Q: What does LAK on r2SCAN geometries give for an In atom (bonded to 6 O at 2.10 to 2.56 Å) in a-InGaZnO4 cooled at a rate of 270 × 10¹² K/s (defect-free quenched configuration #1) (remark: such values missed their lab check, which had only other elements; a learned potential made the glass)?
A: The QCC C_Q for In-115 is 171 MHz.